Formula; Space group; System; Theory; Surface energy σ [J m⁻²]
platinum germanide Pt3Ge2; No. 63; (100) surface plane; PBEsol; 1.2
erbium osmium aluminum silicide Er2OsAl4Si2; No. 139; (001) surface plane; r2SCAN; 1.0